DFT results

BaSrF2 (R-3m), +3% biaxial strain in the (0001) plane, other dimensions held / r2SCAN+SOC / density of states within about 0.2 eV of the Fermi energy: 0.233 states/eV per atom / mean Fermi velocity ⟨vF⟩: 2.778 10⁵ m/s / energy relative to the unstrained structure: 12.85 meV/atom / mean biaxial stress (tension positive): 2.243 GPa